{"formula": "LuPt", "sg": "Pnma, orthorhombic", "xc": "the Boltzmann equation for a metal (r²SCAN, scaled by Ziman's formula, with PBEsol's spin-orbit correction)", "ρ_ph(77 K) from Ziman's formula (r2SCAN, with any SOC correction) [uOhm cm]": 5.35}
{"formula": "Sc₂TeS₂", "sg": "Immm, orthorhombic", "xc": "AMSET without the carriers' screening of phonons (r²SCAN's bands fitted to HSE06's, with spin-orbit coupling)", "AMSET hole drift mobility at T = 600 K [cm²/(V s)]": 46, "AMSET power factor S²σ at optimal hole doping at 600 K [μW/(cm K²)]": 5.4, "p-type Seebeck coefficient S (10¹⁹ cm⁻³, 600 K, AMSET) [uV/K]": 249, "maximum p-type thermoelectric figure of merit at 600 K (assumed κ_L)": 0.25, "second-best-axis μ_p at 600 K computed with AMSET [cm²/(V s)]": 27, "1/τ_POP (holes, pure crystal, 600 K) [per ps]": 113.2}
{"formula": "L12 CoPt₃", "xc": "r2SCAN", "bulk modulus B [GPa]": 244}
{"formula": "NaPb₇", "sg": "Fm3̄m, cubic", "xc": "Eliashberg theory (on r²SCAN's linear response, with PBEsol's spin-orbit correction)", "Sommerfeld coefficient γ (r2SCAN, SOC-corrected where applicable) [mJ/(mol K²)]": 29.35, "superconducting transition temperature from anisotropic Eliashberg theory in r2SCAN, including any correction for spin-orbit coupling [K]": 8.0, "EPC constant λ (r2SCAN, SOC-corrected where applicable)": 2.02, "T_c (iso. Eliashberg, r2SCAN, incl. any SOC correction) [K]": 7.9, "superconducting gap variation across the Fermi surface (r2SCAN, SOC-corrected where applicable) [%]": 17, "defect-free London length λ_L calculated with r2SCAN, including the spin-orbit correction if any [nm]": 67}
{"formula": "Sc₃InN₂", "sg": "P6₃/mmc, hexagonal", "xc": "phonons alone in r²SCAN, at 300 K", "conduction-electron mean free path at room temperature calculated with r2SCAN plus any correction for spin-orbit interaction [nm]": 9.6, "phonon-limited electrical resistivity at room temperature (r2SCAN, including any spin-orbit correction) [uOhm cm]": 17.75}
{"formula": "LaTiSbO₆", "sg": "P312, trigonal", "xc": "r2SCAN", "G [GPa]": 57, "elastic modulus [GPa]": 150}
{"formula": "CdAlAsSe", "sg": "R3m", "xc": "r²SCAN+rVV10", "bulk modulus B [GPa]": 65}
{"formula": "YCu₂Si₂(1 1 2) surface", "sg": "I4/mmm, tetragonal", "xc": "PBEsol", "surface energy γ [J m⁻²]": 1.65}